Simulation summary

At the r2SCAN level, La2PtAu (space group #11) shows a shear modulus G of 18.3 GPa, a modulus of elasticity of 50.8 GPa, a Poisson ratio of 0.39, a theoretical density of 10.5 g/cm^3, a bulk modulus (K) of 76.6 GPa and an elastic anisotropy (universal index) of 0.99.
At the r2SCAN level, ordered TiGa0.2Al0.8 (space group #123) shows a shear modulus G of 79.5 GPa, a modulus of elasticity of 196 GPa, a Poisson ratio of 0.23, a theoretical density of 4.34 g/cm^3, a bulk modulus (K) of 123 GPa and an elastic anisotropy (universal index) of 0.81.
At the r2SCAN level, Mn3Pd4Pt (space group #65) shows a shear modulus G of 66.6 GPa, a modulus of elasticity of 175 GPa, a Poisson ratio of 0.31, a theoretical density of 11 g/cm^3, a bulk modulus (K) of 157 GPa and an elastic anisotropy (universal index) of 0.96.
According to r2SCAN, Pd4CuAl (space group C2/m) has a shear modulus G of 59.9 GPa, a modulus of elasticity of 161 GPa, a Poisson ratio of 0.35, a theoretical density of 10.2 g/cm^3, a bulk modulus (K) of 174 GPa and an elastic anisotropy (universal index) of 1.4.
At the r2SCAN level, Ca3La2Ru2 (space group #12) shows a shear modulus G of 16.2 GPa, a modulus of elasticity of 41.2 GPa, a Poisson ratio of 0.28, a theoretical density of 4.73 g/cm^3, a bulk modulus (K) of 29.4 GPa and an elastic anisotropy (universal index) of 0.41.
At the r2SCAN level, Ti2Fe2CoIrAl2 (space group #115) shows a shear modulus G of 147 GPa, a modulus of elasticity of 360 GPa, a Poisson ratio of 0.22, a theoretical density of 8.46 g/cm^3, a bulk modulus (K) of 218 GPa and an elastic anisotropy (universal index) of 0.00.
At the r2SCAN level, Zr3SiO (space group Cmcm) shows a shear modulus G of 92.8 GPa, a modulus of elasticity of 234 GPa, a Poisson ratio of 0.26, a theoretical density of 6.40 g/cm^3, a bulk modulus (K) of 161 GPa and an elastic anisotropy (universal index) of 0.40.
According to r2SCAN, Ti3Nb3GeSi2 (space group #189) has a shear modulus G of 90.5 GPa, a modulus of elasticity of 231 GPa, a Poisson ratio of 0.28, a theoretical density of 6.33 g/cm^3, a bulk modulus (K) of 174 GPa and an elastic anisotropy (universal index) of 0.18.
At the r2SCAN+rVV10 level, ZnN4H8Te (space group #4) shows a shear modulus G of 9.6 GPa, a modulus of elasticity of 25.1 GPa, a Poisson ratio of 0.31, a theoretical density of 2.95 g/cm^3, a bulk modulus (K) of 21.5 GPa and an elastic anisotropy (universal index) of 0.79.
At the r2SCAN+rVV10 level, C12H24CuN10O8 (space group #2) shows a shear modulus G of 7.1 GPa, a modulus of elasticity of 19.6 GPa, a Poisson ratio of 0.37, a theoretical density of 1.72 g/cm^3, a bulk modulus (K) of 17.4 GPa and an elastic anisotropy (universal index) of 13.
In experiments on UBN (Cmcm), the density is 12.39 g/cm³ (orthorhombic, X-ray density from lattice parameters, X-ray diffraction). At the r2SCAN level, UBN (space group #63) shows a shear modulus G of 145 GPa, a modulus of elasticity of 348 GPa, a Poisson ratio of 0.20, a theoretical density of 12.2 g/cm^3, a bulk modulus (K) of 190 GPa and an elastic anisotropy (universal index) of 0.20.
According to r2SCAN, Er5Au2Bi (space group #140) has a shear modulus G of 27.6 GPa, a modulus of elasticity of 73.1 GPa, a Poisson ratio of 0.32, a theoretical density of 11.5 g/cm^3, a bulk modulus (K) of 69.5 GPa and an elastic anisotropy (universal index) of 0.77.
According to r2SCAN, VWMo2 (space group #123) has a shear modulus G of 114 GPa, a modulus of elasticity of 300 GPa, a Poisson ratio of 0.31, a theoretical density of 11.8 g/cm^3, a bulk modulus (K) of 266 GPa and an elastic anisotropy (universal index) of 0.39.
According to r2SCAN, Li2C2O4 (space group P21/c) has a shear modulus G of 22.0 GPa, a modulus of elasticity of 52.6 GPa, a Poisson ratio of 0.20, a theoretical density of 2.20 g/cm^3, a bulk modulus (K) of 15.5 GPa and an elastic anisotropy (universal index) of 6.6.
According to r2SCAN+rVV10, ordered Ga0.5Al0.5Bi (space group #122) has a shear modulus G of 25.5 GPa, a modulus of elasticity of 64.3 GPa, a Poisson ratio of 0.26, a theoretical density of 6.73 g/cm^3, a bulk modulus (K) of 45.4 GPa and an elastic anisotropy (universal index) of 0.52.
According to r2SCAN+rVV10, ScOBr (space group Pmmn) has a shear modulus G of 25.7 GPa, a modulus of elasticity of 63.3 GPa, a Poisson ratio of 0.23, a theoretical density of 3.87 g/cm^3, a bulk modulus (K) of 28.7 GPa and an elastic anisotropy (universal index) of 4.5.
According to r2SCAN, Ta8Rh (space group #139) has a shear modulus G of 67.8 GPa, a modulus of elasticity of 184 GPa, a Poisson ratio of 0.36, a theoretical density of 16.4 g/cm^3, a bulk modulus (K) of 216 GPa and an elastic anisotropy (universal index) of 0.08.
According to r2SCAN, La2PdCu4Ge3 (space group #115) has a shear modulus G of 38.7 GPa, a modulus of elasticity of 103 GPa, a Poisson ratio of 0.34, a theoretical density of 7.88 g/cm^3, a bulk modulus (K) of 106 GPa and an elastic anisotropy (universal index) of 0.26.
At the r2SCAN+rVV10 level, ordered Cd0.5Zn0.5Te0.5Se0.5 (space group #9) shows a shear modulus G of 19.7 GPa, a modulus of elasticity of 52.6 GPa, a Poisson ratio of 0.34, a theoretical density of 5.69 g/cm^3, a bulk modulus (K) of 53.4 GPa and an elastic anisotropy (universal index) of 0.93.
Experimentally, MnP4 (P-1) has a density of 4.065 g/cm³ (triclinic 2-layer (2L), 298 K, X-ray density). According to r2SCAN, 2-MnP4 (space group P-1) has a shear modulus G of 125 GPa, a modulus of elasticity of 291 GPa, a Poisson ratio of 0.16, a theoretical density of 4.10 g/cm^3, a bulk modulus (K) of 144 GPa and an elastic anisotropy (universal index) of 0.34.
According to r2SCAN+U, ScCr(BO3)2 (space group #148) has a shear modulus G of 101 GPa, a modulus of elasticity of 257 GPa, a Poisson ratio of 0.28, a theoretical density of 3.81 g/cm^3, a bulk modulus (K) of 187 GPa and an elastic anisotropy (universal index) of 0.75.
According to r2SCAN, US2O9 (space group #2) has a shear modulus G of 15.6 GPa, a modulus of elasticity of 39.8 GPa, a Poisson ratio of 0.27, a theoretical density of 4.31 g/cm^3, a bulk modulus (K) of 24.3 GPa and an elastic anisotropy (universal index) of 3.0.
At the r2SCAN level, BaLaNi4Si2 (space group #187) shows a shear modulus G of 34.2 GPa, a modulus of elasticity of 91.3 GPa, a Poisson ratio of 0.34, a theoretical density of 6.33 g/cm^3, a bulk modulus (K) of 90.9 GPa and an elastic anisotropy (universal index) of 2.8.
At the r2SCAN level, V3C (space group #63) shows a shear modulus G of 144 GPa, a modulus of elasticity of 364 GPa, a Poisson ratio of 0.27, a theoretical density of 6.38 g/cm^3, a bulk modulus (K) of 259 GPa and an elastic anisotropy (universal index) of 0.18.
At the r2SCAN level, Ti3SnB (space group P63/mmc) shows a shear modulus G of 89.1 GPa, a modulus of elasticity of 217 GPa, a Poisson ratio of 0.22, a theoretical density of 5.83 g/cm^3, a bulk modulus (K) of 128 GPa and an elastic anisotropy (universal index) of 0.02.
According to r2SCAN, La3MgIn12 (space group #123) has a shear modulus G of 26.2 GPa, a modulus of elasticity of 67.2 GPa, a Poisson ratio of 0.28, a theoretical density of 7.15 g/cm^3, a bulk modulus (K) of 51.8 GPa and an elastic anisotropy (universal index) of 0.42.
At the r2SCAN level, VAsO4 (space group P21/c) shows a shear modulus G of 38.3 GPa, a modulus of elasticity of 101 GPa, a Poisson ratio of 0.32, a theoretical density of 4.53 g/cm^3, a bulk modulus (K) of 83.2 GPa and an elastic anisotropy (universal index) of 3.3.
According to r2SCAN, CrPd6Pt2 (space group P-1) has a shear modulus G of 60.8 GPa, a modulus of elasticity of 165 GPa, a Poisson ratio of 0.36, a theoretical density of 13.4 g/cm^3, a bulk modulus (K) of 195 GPa and an elastic anisotropy (universal index) of 0.66.
According to r2SCAN+U, CaCr2(P2O7)2 (space group #1) has a shear modulus G of 57.9 GPa, a modulus of elasticity of 143 GPa, a Poisson ratio of 0.24, a theoretical density of 3.32 g/cm^3, a bulk modulus (K) of 85.7 GPa and an elastic anisotropy (universal index) of 1.1.
According to r2SCAN, VCrPt6 (space group #123) has a shear modulus G of 108 GPa, a modulus of elasticity of 283 GPa, a Poisson ratio of 0.31, a theoretical density of 17.9 g/cm^3, a bulk modulus (K) of 247 GPa and an elastic anisotropy (universal index) of 0.22.
At the r2SCAN+rVV10 level, C7H4N2F2 (space group P-1) shows a shear modulus G of 5.2 GPa, a modulus of elasticity of 13.9 GPa, a Poisson ratio of 0.33, a theoretical density of 1.64 g/cm^3, a bulk modulus (K) of 12.7 GPa and an elastic anisotropy (universal index) of 8.0.
According to r2SCAN, Mg2Pt3O8 (space group #166) has a shear modulus G of 43.5 GPa, a modulus of elasticity of 119 GPa, a Poisson ratio of 0.36, a theoretical density of 8.29 g/cm^3, a bulk modulus (K) of 144 GPa and an elastic anisotropy (universal index) of 3.6.